{"formula": "Pb-doped SrTiO3 perovskite (1 Pb replacing Sr per 8 f.u.)", "case": "at zero stress", "xc": "DFT-LDA", "remark": "not checked against measurements", "relative energy ΔE referenced to 0.875 perovskite SrTiO3 and 0.125 perovskite PbTiO3 [meV per formula unit]": 7.1}
{"formula": "ordered GeSe0.25S0.75", "sg": "P-1, #2", "case": "point defect C_S, ordered alloy, 3-fold Ge-coordinated 2i site, mean neighbor distance 2.43 Å, growth limit where the defect forms most readily, μ − μ(element) = 0 eV for C and -0.6 eV for S", "xc": "r2SCAN+rVV10 with HSE06 band edges", "remark": "not checked against measurements", "defect formation enthalpy with the Fermi energy at midgap [eV]": 2.64}
{"formula": "low-cristobalite SiO2(101) (single-silanol coverage: 4.9 nm⁻²)", "case": "band of the rock of CH3 bonded to C (mixed with the C-C stretch of CH3 bonded to C; 2 modes per cell) at the reacting site after the step O-H* + Ru(EtCp)(dmpd) → O-Ru(EtCp)* + Hdmpd (dmpd = 2,4-dimethylpentadienyl), simulation cell of 1.6 nm²", "xc": "r2SCAN+rVV10", "remark": "such values missed their lab check in r2SCAN+rVV10; the product may have lower forms", "ω_harm (intensity-weighted mean) [cm⁻¹]": 1077, "harmonic frequency ω of the deuterated analog (D for H) [cm⁻¹]": 889}
{"formula": "the reaction Si2H6* → 2 SiH3* on Si-terminated NbSi2(10-12) precovered with 7.8 CH3O per nm²", "case": "1.53 nm² cell", "xc": "r2SCAN+rVV10//rev-vdW-DF2", "remark": "not checked against measurements; the surface itself rearranges; an adsorbed state may be short-lived; it may split as it lands; the layer rearranges into a higher form than its reference, and a lower one may exist", "reaction energy E_rxn, non-interacting separate adsorbates [eV]": 0.16}
{"formula": "B1 magnesium oxide", "case": "N_O–Ti_Mg center, charge 0, spin 1/2, about C4v symmetry, nucleus: O with 5 Mg at 2.09 to 2.14 Å and 1 Ti at 2.13 Å, 2.13 Å from the atom with the most spin, mean of 4 alike", "xc": "r2SCAN on HSE06 geometries", "remark": "in a test radical the isotropic part was over 25% off the all-electron value", "¹⁷O isotropic hyperfine coupling constant [MHz]": -2.54, "¹⁷O anisotropic HFCC A_aniso (A∥ = A_iso + 2A_aniso) [MHz]": -3.72}
{"formula": "hydroxyl-covered (0001) face of alpha-Al2O3 bearing 15.3 bridged OH groups per square nanometre", "case": "C atom (in C4H10AlO4; bonded to 2 O and 2 C) of the adsorbed product of the step O-AlMe(OiPr)* + O3 → O-AlMe(OCMe2-OOOH)* (earlier: AlMe2(OiPr) monomer binds at O-H and loses Me as CH4), adsorbed at a surface density of 0.73 × 10¹⁴ per cm²", "xc": "r2SCAN on r2SCAN+rVV10 geometries", "remark": "the product may have lower forms", "Bader charge on C in the ground state [e]": 1.06, "C Bader charge (core-hole state, incl. hole charge) [e]": -0.06, "Bader electrons gained by the adsorbate upon core-hole creation (overestimates the charge transfer)": 0.09}
{"formula": "amorphous oxide with a metal composition of In:Ga:Zn = 2:3:1", "case": "In atom (neighbours O at 2.12, 2.15, 2.17, 2.21 and 2.38 Å; H at 2.08 Å; nearest metal Ga at 2.92 Å; 2.08 Å from the defect) at an O vacancy with one H 3.3 Å away (charge 0; as H on metal; the missing O was bonded to 2 In, 1 Ga and 1 Zn; the metals nearest to the vacant site are In at 1.9 Å, In at 2.0 Å, In at 2.6 Å, In at 2.8 Å and Ga at 3.4 Å)", "xc": "HSE06 on r2SCAN geometries", "remark": "not checked against measurements; a learned potential made the glass; this method's Ga and In couplings were 30 to 70% too small in two measured radicals; the isotropic part lacks core polarization; this form is never the stable one in HSE06", "Fermi contact term for ¹¹⁵In [MHz]": 37.7, "¹¹⁵In HFCC (smallest-magnitude principal component) [MHz]": 36.7, "principal value of A(¹¹⁵In) with the second-largest magnitude [MHz]": 36.8, "A_max(¹¹⁵In) (hyperfine principal value of largest magnitude) [MHz]": 39.6}
{"formula": "reaction Ru(EtCp)(dmpd)* → Ru(dmpd)* + (EtCp)* on Ru(10-15) precovered with 5.9 CO per nm²", "case": "1.69 nm² cell, dmpd: 2,4-dimethylpentadienyl", "xc": "harmonic transition-state theory on r2SCAN+rVV10//rev-vdW-DF2", "remark": "the same calculation in rev-vdW-DF2 missed its lab check on clean surfaces' barriers; no saddle was found on the path; may be too fast, as any rise to the separated fragments isn't counted", "log10(k_f/s⁻¹) at 200 °C": 11.1, "log10(k_f/s⁻¹) at 300 °C": 11.8, "log10(k_f/s⁻¹) at 400 °C": 12.2}
{"formula": "initial complex of Pt(CH3)Cl(CO)2 with Al(CH3)3 on the gas-phase ligand-exchange pathway to Pt(CH3)2(CO)2 + Al(CH3)2Cl", "case": "singlet state", "xc": "ωB97X-D3(BJ)", "Al-Cl bond distance (bond that forms during the reaction) [Å]": 2.47, "Al-Cl Mayer bond order (bond formed by the reaction)": 0.40}
{"formula": "the reaction N2H4* → NH2NH* + H* on Mo(321) precovered with 6.3 I per nm²", "case": "1.11 nm² cell", "xc": "optB88-vdW//rev-vdW-DF2", "remark": "not checked against measurements", "reaction energy E_rxn, non-interacting separate adsorbates [eV]": -0.67}
{"formula": "reaction of HCl with Sc(OH)F(H2O)–OSc(OH)2(H2O) (model compound for Sc2O3) that cleaves the Sc–O linkage in aqueous solution", "case": "1 M pre-complexed etchant, +3 explicit H2O, new metal-ligand bond forms first", "xc": "LC-ωPBE-D3(BJ)/SMD//B3LYP-D4", "remark": "this method missed its lab check; the metal has fewer neighbors than in many solids, so may react far more easily than its film; the metal may hold too few waters; ωB97M-V's barriers on metals are below measured ones; forms with a further bridge, which can be much lower, were left out", "overall free-energy barrier ΔG‡ (25 °C, largest climb from the reactants or any earlier minimum) [kJ mol⁻¹]": 50.9, "per-bond log10 TST rate (rate in s⁻¹) for 1 M preassociated etchant at T = 25 °C": 3.9}
{"formula": "amorphous In-Ga-O with In:Ga = 3:1", "case": "O atom (of a hydroxyl; neighbours Ga at 2.08 Å (which has 6 O), In at 2.14 Å (5 O), Ga at 2.16 Å (5 O); H at 0.992 Å; 0.99 Å from the defect) at interstitial H (charge +1; as a hydroxyl; nearest metals In at 2.6 Å, Ga at 2.6 Å, Ga at 2.7 Å, In at 2.9 Å and In at 2.9 Å), 1 eV smearing, energy calibration from the experimental ZnO peak position", "xc": "LAK with a full core hole on r2SCAN geometries", "remark": "such values missed their lab check; a learned potential made the glass", "photon energy at which the O K-edge absorption cross section first reaches 0.25 Mb [eV]": 533.91, "O K-edge XAS centroid (528–548 eV) [eV]": 539.56, "E_peak (O K-edge XAS, peak 1 of 2) [eV]": 537.3, "energy position of oxygen K-edge XANES peak 2 of 2 [eV]": 540.1}